Computed values

Within DFT-PBEsol, the band of the antisymmetric C-H stretch of CH3 bonded to C (6 modes per cell) at the reacting site after the step SiH3(NiPr2) → SiH3* + NiPr2* on bare (0001)-oriented Ru (cell area 1.0 nm²) (remark: such values missed their lab check in r2SCAN+rVV10; the product may have lower forms) is found to have an intensity-weighted band centre (harmonic) of 3040 cm^-1.